Simulation summary

Within HSE06, the (110) surface of tetragonal Y5P4S (I4/m) (d_slab = 12.5 Å) is found to have an electronic density of states near the Fermi level (within about 0.2 eV) of 0.163 states/eV per atom.
Within MS-PBEl, the (100) surface of tetragonal YScSb (P4/nmm) (d_slab = 8.6 Å) is found to have an electronic density of states near the Fermi level (within about 0.2 eV) of 1.144 states/eV per atom.